Computed values

SnBeS2 (tin beryllium sulfide) (No. 8) by MACE-MPA-0+D3(BJ) (machine-learned potential) -> shear modulus (Hill average) 20.37 GPa, Young's modulus (Hill average) 52.14 GPa, Poisson's ratio (Hill average) 0.280, longitudinal speed of sound in a polycrystal 4.077 km/s, transverse speed of sound in a polycrystal 2.255 km/s, elastic Debye temperature 276.1 K
WVO4 (tungsten vanadium oxide) (No. 14) by MACE-MPA-0 (machine-learned potential) -> shear modulus (Hill average) 68.91 GPa, Young's modulus (Hill average) 179.2 GPa, Poisson's ratio (Hill average) 0.300, longitudinal speed of sound in a polycrystal 5.829 km/s, transverse speed of sound in a polycrystal 3.117 km/s, elastic Debye temperature 457.1 K
Ni-Co-Al compound NiCoAl (No. 216) by MACE-MPA-0 (machine-learned potential) -> shear modulus (Hill average) 18.37 GPa, Young's modulus (Hill average) 52.59 GPa, elastic constant C11 153.7 GPa, elastic constant C12 112.8 GPa, elastic constant C13 117.3 GPa, elastic constant C33 148.8 GPa
rock-salt MgS (Fm-3m) by MACE-MPA-0 (machine-learned potential) -> shear modulus (Hill average) 49.29 GPa, Young's modulus (Hill average) 121.2 GPa, elastic constant C11 131.4 GPa, elastic constant C12 46.27 GPa, elastic constant C44 54.34 GPa